Computed values

HfCoGe (Pnma), (001) surface, 7.1 Å film
functional: HSE
remark: doubtful: it includes the strain energy of another functional's geometry
surface energy: 2.42 J/m2

TiV3C2P2 (P3m1), (11-20) surface, 7.6 Å film
functional: HSE
remark: doubtful: it includes the strain energy of another functional's geometry
surface energy: 2.71 J/m2

(100) tetragonal CaGa2PdPt surface (P4/nmm), 4.1 Å slab
functional: GGA-PBEsol
surface energy: 1.12 J/m2

(10-10) hexagonal Al3RuTa2 surface (P63/mmc), 8.8 Å slab
functional: r²SCAN
surface energy: 1.96 J/m2

(100) orthorhombic AsGa3NP surface (Imm2), 5.5 Å slab
functional: PET-OMAD-S+D3(BJ) (machine-learned potential)
surface energy: 1.15 J/m2

(100) orthorhombic Al2GeSnSr3 surface (Imm2), 10.8 Å slab
functional: SevenNet-0 (machine-learned potential)
surface energy: 0.64 J/m2

MgCd2Hg2Se5 (I-4m2), (100) surface, 6.5 Å film
functional: GGA-PBEsol
surface energy: 0.34 J/m2

(10-10) rhombohedral RhRu5 surface (R32), 5.4 Å slab
functional: vdW-DF-C09
remark: doubtful: it includes the strain energy of another functional's geometry
surface energy: 4.00 J/m2

(010) monoclinic CdInLiSe3 surface (Cm), 4.2 Å slab
functional: r²SCAN
surface energy: 0.34 J/m2

(110) tetragonal CGe2 surface (I41/amd), 7.4 Å slab
functional: HSE
remark: doubtful: it includes the strain energy of another functional's geometry
surface energy: 1.61 J/m2

(111) cubic Cl6PtTl2 surface (Fm-3m), 11.2 Å slab
functional: r²SCAN
surface energy: 0.09 J/m2

(100) orthorhombic O4TiW surface (P21212), 11.6 Å slab
functional: r²SCAN
surface energy: 1.33 J/m2